Calculated properties

crystal; theory; remark; adsorption free energy in the harmonic approximation at 200 °C and 10 Pa [eV]; adsorption free energy in the harmonic approximation at 300 °C and 10 Pa [eV]; adsorption free energy in the harmonic approximation at 400 °C and 10 Pa [eV]
P(CH3)3 adspecies on the Al termination of CuAl2(001) (theta phase); r2SCAN+rVV10//rev-vdW-DF2; the same calculation in rev-vdW-DF2 missed its lab check on binding energies; -0.09; 0.15; 0.39